Calculated properties

an O vacancy near the interface of amorphous SiO2 on amorphous InGaZnO4 (model 2) (6.4 Å into the amorphous InGaZnO4 from interface 2) was studied in HSE06 (remark: one site in one model; shallow levels aren't counted; includes a wider rearrangement of the stack; a lower structure may be missing), where its charge state stable throughout the band gap of amorphous InGaZnO<sub>4</sub> equals 2 e.